Simulation summary

We ran rSCAN on a sheet of As2PbSi (remark: doubtful) and found that its conduction band minimum below the vacuum level is 3.6 eV.

We ran PBE+D3(BJ) on 1T-HfSe2 in P-3m1 and found that its Voigt–Reuss–Hill shear modulus is 26.83 GPa, its Young's modulus (Voigt–Reuss–Hill average) is 64.52 GPa, its elastic constant C11 is 118.9 GPa, its elastic constant C12 is 22.84 GPa and its elastic constant C13 is 8.58 GPa.

We ran DFT (PBEsol) on InGa2Al3Sb6 in Cm and found that its hole effective mass (harmonic mean over directions) is 0.089 m0.

When tetragonal LiCuS (lithium copper sulfide) in P4/nmm is calculated with PBE0 (remark: doubtful: it includes the strain energy of another functional's geometry), the ΔE vs. F-43m order is 28.35 meV/atom.

When trigonal C3Ge2Sn in P3m1 is calculated with DFT (r2SCAN), the volume is 14 Å3/atom.

We ran DFT (PBE) on a sheet of WMoTe4 (tungsten molybdenum telluride) and found that its hole effective mass (harmonic mean over directions) is 0.525 m0.

We ran DFT (PBE) on Ga3Al3NAs5 in Pmm2 (+1.6% biaxial strain in the (001) plane, other dimensions held) and found that its hole effective mass (harmonic mean over directions) is 0.124 m0, its strain-induced change in total energy is 5.416 meV/atom and its average in-plane stress (tensile positive) is 2.476 GPa.

We ran DFT (LDA) on rhombohedral AsGaInN in R3m (-1% biaxial strain in the (0001) plane) and found that its density of states within about 0.2 eV of the Fermi energy is 0.120 states/eV per atom.